DFT results

Task: estimate the HSE result for ZrSnTe4 (space group Cmc21).
Answer: electron Fermi-surface complexity factor calculated with the HSE06 hybrid functional 2.1, HSE06 electron effective mass along the lightest direction 0.32 m_0, effective mass m* of electrons along the axis of largest mass from the HSE06 hybrid functional 0.63 m_0, minimum same-k energy spacing from the lowest conduction band to the next near the conduction band minimum in HSE06 0.00 eV, assured electron complexity factor (HSE06) 2 and assured conduction-band density of states effective mass at the HSE06 level 0.76 m_0

Q: What does r²SCAN give for FeCo4Ni8 (space group I4/m)?
A: The volumetric mass density is 9.10 g/cm3, the energy above the convex hull of competing phases is 23 meV atom⁻¹, the cohesive energy is 4.71 eV/atom and the electronic density of states at the Fermi level N(E_F) is 0.67 per eV per atom.

Task: estimate the r²SCAN+U with independent particles and r²SCAN+U's gap, at long wavelengths result for zinc vanadium oxide (Zn2V3O8) (space group P63mc).
Answer: zero-frequency birefringence at the independent-particle level 0.517 and static refractive index in the independent-particle approximation 2.71

Q: What does r²SCAN+rVV10 give for yttrium bismuth oxide (Y2BiO2) (space group I4/mmm)?
A: The magnetization M is 0.00 Bohr magnetons per atom.

Task: estimate the Eliashberg theory (on r²SCAN's linear response, with PBEsol's spin-orbit correction) result for BaSn3 intermetallic (space group P63/mmc).
Answer: r2SCAN electronic specific heat coefficient γ, including any spin-orbit correction 5.86 mJ/(mol K²), T_c (anisotropic Eliashberg, r2SCAN, any SOC correction included) 2.4 K, total EPC strength 0.73, superconducting T_c within the isotropic approximation to Eliashberg theory 2.3 K, r2SCAN Fermi-surface spread of the superconducting gap Δ_k, including any spin-orbit correction 52 % and clean-limit λ_L (r2SCAN, SOC-corrected where applicable) 53 nm

Task: estimate the r²SCAN result for Zn2Al4Si5O18 (space group Cccm).
Answer: volumetric mass density 2.83 g/cm3, energy above the convex hull of competing phases 44 meV atom⁻¹ and cohesive energy 6.08 eV/atom

Q: What does r²SCAN give for Y2Ge2O7 (space group P41212) (temperature: 300)?
A: The Γ_4ph/Γ_total of heat-carrying phonons at 300 K (r2SCAN, BTE) is 10.0 % and the phonon mean free path at 50% cumulative lattice thermal conductivity at 300 K (BTE, r2SCAN) is 41.2 nm.

Q: What does r²SCAN+U give for sodium iron tin oxide (NaFeSnO4) (space group Pmc21)?
A: The theoretical bandgap is 2.02 eV.

Task: estimate the Boltzmann equation in r²SCAN, with Nb's mass set to 183.8 result for double perovskite Ba2ScNbO6 (space group Fm-3m) (temperature: 300, mass of: Nb, mass: 183.8).
Answer: relative coherence contribution to the lattice thermal conductivity at 300 K (BTE, r2SCAN, one element's mass changed) 6.15 %, four-phonon contribution to the total scattering rate of heat-carrying phonons at 300 K with one element's mass modified (BTE, r2SCAN) 8.5 %, phonon MFP at 50% κ_L accumulation at 300 K from the r2SCAN BTE with the atomic mass of one element modified 18.1 nm, a-axis lattice thermal conductivity κ_lat at 300 K with mass substitution on one element (r2SCAN, phonon BTE) 6.80 W/m·K, b-direction κ_ph at 300 K from the Peierls–Boltzmann equation at the r²SCAN level, with one element assigned a different atomic mass 6.80 W/m·K and κ_ph ∥ c (300 K, phonon BTE, DFT-r2SCAN, modified mass for one element) 6.80 W/m·K

Q: What does GGA-PBEsol give for α-tantalum hemicarbide?
A: The phonon-limited resistivity along the most conductive direction at 300 K, including spin-orbit coupling is 23.49 μΩ-cm, the ratio of the largest to the smallest principal resistivity with spin-orbit coupling (SOC) is 1.35, the phonon contribution to the resistivity at 77 K (Ziman formula, spin-orbit effects included) is 3.75 μΩ-cm, the phonon-limited temperature coefficient of resistivity α (300 K, SOC included) is 0.408 % per K, the Drude electron collision time at 300 K with spin-orbit effects included is 27.0 fs and the ħω_p (PBEsol+SOC) is 2.52 eV.

Q: What does HSE06+D3 give for neodymium aluminum oxide (Nd3AlO6) (space group Cmc21)?
A: The E_f is -3.49 eV/atom.

Q: What does r²SCAN with independent particles and HSE06's gap, at long wavelengths give for aluminum vanadium oxide (Al2V4O9) (space group P-3c1)?
A: The zero-frequency birefringence at the independent-particle level is 0.526 and the static refractive index in the independent-particle approximation is 2.50.

Task: estimate the HSE result for ThTi2O6 (space group C2/m).
Answer: theoretical bandgap 4.72 eV

Q: What does r²SCAN+U give for lutetium copper oxide (LuCuO2) (space group R-3m)?
A: The volumetric mass density is 7.74 g/cm3 and the energy above the convex hull of competing phases is 24 meV atom⁻¹.

Q: What does HSE give for Sb3S4Cl (space group Cc)?
A: The theoretical direct gap E_g^dir is 2.99 eV, the theoretical E_g^SOC is 2.80 eV, the volumetric mass density is 3.27 g/cm3 and the energy above the convex hull of competing phases is 20 meV atom⁻¹.

Task: estimate the r²SCAN result for rock-salt lutetium monotelluride (space group Fm-3m).
Answer: E_f -1.23 eV/atom